{"formula": "hexagonal CsZnAs", "sg": "P6₃/mmc, no. 194", "xc": "revPBE0", "calculated largest energy gap near the Fermi level [eV]": 1.790, "calculated E_LUMO − E_HOMO [eV]": 1.790}
{"formula": "orthorhombic BaZnIn₄", "sg": "Cmcm, no. 63", "case": "(110) face, film 9.0 angstroms in thickness", "xc": "r²SCAN", "surface energy σ [J/m^2]": 0.53}
{"formula": "monoclinic Ti₅Se₃S", "sg": "Cm, no. 8", "xc": "PET-OMAD-S (machine-learned potential)", "K_0 [GPa]": 89}
{"formula": "tetragonal IrRh₂Ni₅", "sg": "I4/mmm, no. 139", "case": "neutral iridium-on-nickel antisite defect (next to 2 Ir, 6 Ni and 4 Rh), 32-atom simulation cell", "xc": "PBEsol", "electronic DOS in a window of about ±0.4 eV centered on the Fermi energy [states/eV per atom]": 1.616, "near-E_F spin polarization [%]": -15.61, "net spin magnetic moment per cell [μB]": 10.99, "maximum spin magnetic moment on a single atom [μB]": 0.703}
{"formula": "trigonal W₃SnS₇Se", "sg": "P3m1, no. 156", "case": "arsenic substitutional on sulfur (site 7 of 7), 1-in-21 replacement", "xc": "HSE06", "remark": "doubtful: it includes the strain energy of another functional's geometry", "substitutional energy [eV]": 1.99}
{"formula": "MgF₂", "case": "film with its surfaces parallel to the (110) planes, ≈10 Å thick, F → Br substitution at the outermost F sites", "xc": "LDA", "calculated E_g^dir [eV]": 0.860}
{"formula": "ordered ReO3-type FeZrF₆", "case": "neutral iron monovacancy, 32-atom simulation cell", "xc": "r²SCAN", "near-E_F spin polarization [%]": -100, "net spin magnetic moment per cell [μB]": 14, "maximum spin magnetic moment on a single atom [μB]": 4.036}
{"formula": "Mn4NiPd3", "sg": "I4/mmm", "xc": "PBEsol", "remark": "not the ground state", "average volume per atom [A^3/atom]": 13.8}
{"formula": "tetragonal Al₂SiTe", "sg": "I4̄2d, no. 122", "case": "germanium substitutional on aluminum, 1-in-16 replacement", "xc": "TASK", "remark": "doubtful", "net spin magnetic moment per cell [μB]": 0.326, "maximum spin magnetic moment on a single atom [μB]": 0.074}
{"formula": "rhombohedral BaPdAg₂Ga₄", "sg": "R3̄m, no. 166", "case": "lithium substitutional on palladium, 1-in-4 replacement", "xc": "PBEsol", "electronic DOS in a window of about ±0.4 eV centered on the Fermi energy [states/eV per atom]": 0.405}
{"formula": "orthorhombic Ta₆CuPd₃", "sg": "Amm2, no. 38", "xc": "EAM (force field)", "K_0 [GPa]": 159}
{"formula": "Nb10Ge7", "sg": "P-31m", "case": "neutral Nb vacancy (site 2 of 3), 34-atom cell", "xc": "r²SCAN", "electronic DOS in a window of about ±0.4 eV centered on the Fermi energy [states/eV per atom]": 0.518}
{"formula": "tetragonal Zr₂VMnGe₂", "sg": "P4̄m2, no. 115", "case": "(001) face, film 21.2 angstroms in thickness", "xc": "LDA", "calculated bandgap energy [eV]": 0.00}
{"formula": "rhombohedral Ce₃AlC", "sg": "R3̄m, no. 166", "case": "lead substitutional on aluminum, 1-in-7 replacement", "xc": "r²SCAN", "electronic DOS in a window of about ±0.4 eV centered on the Fermi energy [states/eV per atom]": 1.172, "near-E_F spin polarization [%]": 44.41, "net spin magnetic moment per cell [μB]": 16.1, "maximum spin magnetic moment on a single atom [μB]": 0.697}
{"formula": "PtCuAl", "sg": "P-3m1", "case": "(11-20) surface, 8.5 Å film", "xc": "rev-vdW-DF2", "remark": "doubtful: it includes the strain energy of another functional's geometry", "surface energy σ [J/m^2]": 1.56}
{"formula": "monoclinic HfVO₄", "sg": "C2/m, no. 12", "xc": "HSE06", "formation energy per atom [eV atom⁻¹]": -3.10}
{"formula": "monoclinic Mg₂CdZn₄O₇", "sg": "Cm, no. 8", "case": "neutral magnesium monovacancy (site 1 of 2), 28-atom simulation cell", "xc": "r²SCAN", "remark": "doubtful: the cell, or its vacuum, may be too small for this result", "calculated largest energy gap near the Fermi level [eV]": 1.007}
{"formula": "InGaPAs", "sg": "P2221", "xc": "r²SCAN", "Hill shear modulus [GPa]": 39.93, "Hill-averaged Young's modulus [GPa]": 100.7, "Voigt-Reuss-Hill Poisson ratio ν_VRH": 0.261, "Vickers hardness (empirical model) [GPa]": 6.029, "speed of sound (longitudinal, polycrystalline) [km/s]": 4.976, "speed of sound (shear waves, polycrystal) [km/s]": 2.829}
{"formula": "tetragonal LaSc₂Al₃", "sg": "P4/mmm, no. 123", "case": "(110) face, film 4.9 angstroms in thickness", "xc": "HSE12s+SOC", "remark": "doubtful: it includes the strain energy of another functional's geometry", "surface energy σ [J/m^2]": 1.09}
{"formula": "trigonal Hf₄ZrS₈Te₂", "sg": "P3m1, no. 156", "case": "selenium substitutional on sulfur (site 2 of 8), 1-in-24 replacement", "xc": "HSE06+D3(BJ)", "substitutional energy [eV]": 0.52}
{"formula": "monoclinic ZrTiS₂Se₂", "sg": "P2/m, no. 10", "xc": "r2SCAN+D3(BJ)", "average interlayer distance d [Å]": 5.954}
{"formula": "orthorhombic Mg₅Zn₃O₈", "sg": "F222, no. 22", "case": "neutral fluorine interstitial, 32-atom simulation cell", "xc": "HISS", "calculated largest energy gap near the Fermi level [eV]": 4.230, "calculated E_LUMO − E_HOMO [eV]": 4.230, "net spin magnetic moment per cell [μB]": 1, "maximum spin magnetic moment on a single atom [μB]": 0.742}
{"formula": "rhombohedral Al₅P₂As₂Sb", "sg": "R3m, no. 160", "case": "(112̄0) face, film 4.0 angstroms in thickness", "xc": "HSE06", "electron affinity (EA) [eV]": 3.49}
{"formula": "trigonal RbCrS₂O₈", "sg": "P3̄, no. 147", "xc": "mBEEF", "maximum spin magnetic moment on a single atom [μB]": 2.897}
{"formula": "rhombohedral PdSe", "sg": "R3m, no. 160", "xc": "PBEsol", "electronic DOS in a window of about ±0.2 eV centered on the Fermi energy [states/eV per atom]": 0.457}
{"formula": "rhombohedral Sc₄PtZn₂Ga", "sg": "R3̄m, no. 166", "case": "hafnium substitutional on scandium (8-fold site), 1-in-16 replacement", "xc": "r2SCAN-L", "remark": "doubtful: it includes the strain energy of another functional's geometry", "substitutional energy [eV]": 0.55}
{"formula": "monoclinic In₂GaPAs₂", "sg": "Pm, no. 6", "xc": "PET-OMat-S (machine-learned potential)", "Hill shear modulus [GPa]": 29.75, "Hill-averaged Young's modulus [GPa]": 75.39, "maximum zone-centre vibrational frequency of the computational cell [cm-1]": 310.9, "alloy formation enthalpy from the Pm parent compounds In₃PAs₂ and Ga₃PAs₂ [meV/atom]": 17.54, "Voigt-Reuss-Hill Poisson ratio ν_VRH": 0.267, "Vickers hardness (empirical model) [GPa]": 4.492}
{"formula": "Cs2CdF4", "sg": "I4/mmm", "xc": "r²SCAN", "effective mass of electrons [m₀]": 0.49}
{"formula": "Ca4Ag2Ga", "sg": "R-3m", "case": "(0001) surface, 8.3 Å film", "xc": "PBEsol", "electron work function [eV]": 2.70}
{"formula": "orthorhombic Si₂GeSn", "sg": "Pmm2, no. 25", "case": "bismuth substitutional on tin (next to 2 Ge and 2 Sn), 1-in-8 replacement", "xc": "LDA", "electronic DOS in a window of about ±0.4 eV centered on the Fermi energy [states/eV per atom]": 0.199}
{"formula": "monoclinic Hf₃Zr₂N₄", "sg": "C2/m, no. 12", "xc": "TM", "remark": "doubtful: it includes the strain energy of another functional's geometry", "formation energy per atom [eV atom⁻¹]": -1.71}
{"formula": "orthorhombic Rb₃Li₂I₅", "sg": "Immm, no. 71", "case": "(010) face, film 12.2 angstroms in thickness", "xc": "PBEsol", "electron affinity (EA) [eV]": 2.01}